Crystal & Case & Method & Remark & Result \\
\hline
Pca2_1 Hf$_{0.5}$Zr$_{0.5}$O$_{2}$:Sn with 6.25% Sn on the cation sublattice and 3.12% uncompensated O vacancies on the O sublattice & stress-free, single Hf$_{15}$Zr$_{15}$Sn$_{2}$O$_{62}$ special quasirandom structure, collective polarization reversal through the Pbcm intermediate with oxygen crossing the cation planes & HSE06 on r²SCAN+rVV10 geometries & - & calculated energy band gap (at the transition state) 3.8 eV \\
the gas-phase dissociation BrNO → NBr + O & - & PBE0-D3(BJ)//ωB97X-D3(BJ) & not checked against measurements & 0 K bond dissociation energy 5.39 eV \\